DFT results

Formula & Symmetry & Theory & Result \\
\hline
Sc$_4$Pd$_3$Au & No. 166 & r2SCAN meta-GGA & NN Sc–Pd separation 2.80 Å; NN Sc–Au separation 2.89 Å \\
Sc$_3$ZnC$_2$ & No. 194 & r2SCAN meta-GGA & formation energy -0.47 eV atom⁻¹ \\
CaGaSi & No. 194 & r2SCAN meta-GGA & NN Ga–Si separation 2.41 Å; NN Ca–Ga separation 3.07 Å; NN Ca–Si separation 3.13 Å \\
RbNa$_2$InF$_6$ & No. 146 & r2SCAN shifted to the HSE06 gap & refractive index n (λ → ∞) 1.40; high-frequency dielectric constant 1.95; refractive index at 589 nm 1.40; Δn(λ → ∞) 0.003; birefringence Δn at 589 nm 0.004; Abbe number V$_d$ 85 \\
RbPrS$_2$ & No. 166 & r2SCAN+rVV10 & elastic stiffness constant C$_{11}$ 86.9 GPa; elastic stiffness constant C$_{12}$ 24.7 GPa; elastic stiffness constant C$_{13}$ 26.1 GPa; elastic stiffness constant C$_{33}$ 70.1 GPa; elastic stiffness constant C$_{44}$ 26.9 GPa; elastic stiffness constant C$_{14}$ 10.1 GPa \\
Pd$_2$Al & No. 62 & r2SCAN meta-GGA & density of electronic states at ε$_F$ 0.37 per eV per atom \\
ordered In$_{0.5}$Ga$_{0.5}$Sn$_3$ & No. 123 & r2SCAN meta-GGA & gallium 4p occupation number per atom 1.7; centroid of the occupied Ga 4p PDOS (E$_F$ = 0) -3.96 eV; tin 5s occupation number per atom 1.6; centroid of the occupied Sn 5s PDOS (E$_F$ = 0) -6.50 eV; tin 5p occupation number per atom 2.3; centroid of the occupied Sn 5p PDOS (E$_F$ = 0) -3.33 eV \\
Er$_2$WO$_6$ & No. 13 & r2SCAN meta-GGA & electron effective mass 5.10 m_e \\
LiH$_2$At & No. 63 & r2SCAN+rVV10 & H–H nearest-neighbor distance 0.75 Å; NN Li–At separation 2.88 Å \\
CuAgAl$_2$ & No. 63 & r2SCAN meta-GGA & σ$_{abs}$/V for a small spherical nanoparticle in water at λ = 400–700 nm 7.6 μm²/μm³; σ$_{abs}$/V for a small spherical nanoparticle in water at λ = 700–1350 nm 2.6 μm²/μm³ \\
CaMg2Ti2O7 & Imm2 & r2SCAN meta-GGA & average Ca Bader charge 1.64 e; average Mg Bader charge 1.75 e; average Ti Bader charge 2.30 e; average O Bader charge -1.39 e \\
LiPuBr6 & C2/m & HSE06 hybrid DFT & theoretical minimum vertical gap between the valence and conduction bands 1.38 eV \\